First-principles data

Ti3Fe2Rh in P4/mmm; r2SCAN + SOC; MAE per unit volume -0.0052 MJ/m³; magnetocrystalline anisotropy (MCA) -0.0013 meV per magnetic atom
ScCrTaO6 in P42nm, no. 102; r2SCAN + SOC; MAE per unit volume 0.028 MJ/m³; magnetocrystalline anisotropy (MCA) 0.017 meV per magnetic atom
Sc6FeS2 in P-62m, no. 189; r2SCAN + SOC; MAE per unit volume -0.14 MJ/m³; magnetocrystalline anisotropy (MCA) -0.14 meV per magnetic atom
Y2Fe3Ni in R-3m, no. 166; r2SCAN + SOC; MAE per unit volume 0.11 MJ/m³; magnetocrystalline anisotropy (MCA) 0.017 meV per magnetic atom; μ₀H_a 0.38 T; hardness parameter κ 0.50; theoretical maximum energy product 111 kJ/m³
ThVB4 in Cmmm, no. 65; r2SCAN + SOC; MAE per unit volume 0.14 MJ/m³; magnetocrystalline anisotropy (MCA) 0.059 meV per magnetic atom
La2FeGa2Ge4 in I4/mmm; r2SCAN + SOC; MAE per unit volume 0.20 MJ/m³; magnetocrystalline anisotropy (MCA) 0.23 meV per magnetic atom
Ta2MoCo in P4/mmm, no. 123; r2SCAN + SOC; MAE per unit volume 0.75 MJ/m³; magnetocrystalline anisotropy (MCA) 0.29 meV per magnetic atom; μ₀H_a 8.1 T; hardness parameter κ 4.18; theoretical maximum energy product 11 kJ/m³
Al2CrO5 in C2/c, no. 15; r2SCAN + SOC; MAE per unit volume 0.27 MJ/m³; magnetocrystalline anisotropy (MCA) 0.12 meV per magnetic atom; μ₀H_a 2.1 T; hardness parameter κ 1.80; theoretical maximum energy product 21 kJ/m³
YFe11Si in C2/m; r2SCAN + SOC; MAE per unit volume 0.16 MJ/m³; magnetocrystalline anisotropy (MCA) 0.016 meV per magnetic atom; μ₀H_a 0.22 T; hardness parameter κ 0.24; theoretical maximum energy product 290 kJ/m³
Fe2Sn(PO4)3 in R-3c, no. 167; r2SCAN + SOC; MAE per unit volume -0.048 MJ/m³; magnetocrystalline anisotropy (MCA) -0.034 meV per magnetic atom
MnPd14Ag in P4/mmm, no. 123; r2SCAN + SOC; MAE per unit volume -0.70 MJ/m³; magnetocrystalline anisotropy (MCA) -1.1 meV per magnetic atom
Y2Co14Ga3 in R3m, no. 160; r2SCAN + SOC; MAE per unit volume -0.35 MJ/m³; magnetocrystalline anisotropy (MCA) -0.039 meV per magnetic atom
MoPd12Sn3 in P4/mmm; r2SCAN + SOC; MAE per unit volume 0.23 MJ/m³; magnetocrystalline anisotropy (MCA) 0.37 meV per magnetic atom
CrNi2Pd in P4/mmm, no. 123; r2SCAN + SOC; MAE per unit volume -0.14 MJ/m³; magnetocrystalline anisotropy (MCA) -0.045 meV per magnetic atom
MnRh4CuIn2 in P4/mmm, no. 123; r2SCAN + SOC; MAE per unit volume 0.22 MJ/m³; magnetocrystalline anisotropy (MCA) 0.17 meV per magnetic atom
RbCmSe4 in P4/nbm, no. 125; r2SCAN + SOC; MAE per unit volume -0.56 MJ/m³; magnetocrystalline anisotropy (MCA) -0.60 meV per magnetic atom
FePd2Se2 in Ibam, no. 72; r2SCAN + SOC; MAE per unit volume 0.11 MJ/m³; magnetocrystalline anisotropy (MCA) 0.059 meV per magnetic atom
AgNiSe2 in P63/mmc, no. 194; r2SCAN + SOC; MAE per unit volume 0.20 MJ/m³
Ni4Pd3Pt2 in C2/m, no. 12; r2SCAN + SOC; MAE per unit volume 0.75 MJ/m³; magnetocrystalline anisotropy (MCA) 0.14 meV per magnetic atom; μ₀H_a 3.5 T; hardness parameter κ 1.78
Rb2MnSc2Se6 in C2/m, no. 12; r2SCAN + SOC; MAE per unit volume 0.010 MJ/m³; magnetocrystalline anisotropy (MCA) 0.019 meV per magnetic atom
ScFeGa5 in P4/mmm; r2SCAN + SOC; MAE per unit volume -0.25 MJ/m³; magnetocrystalline anisotropy (MCA) -0.18 meV per magnetic atom
MnSe in Amm2, no. 38; r2SCAN + SOC; MAE per unit volume 0.086 MJ/m³; magnetocrystalline anisotropy (MCA) 0.025 meV per magnetic atom
Cr8Rh in I4/mmm, no. 139; r2SCAN + SOC; MAE per unit volume -1.39 MJ/m³; magnetocrystalline anisotropy (MCA) -0.13 meV per magnetic atom
Ti2CrPtN in P4/mmm, no. 123; r2SCAN + SOC; MAE per unit volume 0.37 MJ/m³; magnetocrystalline anisotropy (MCA) 0.15 meV per magnetic atom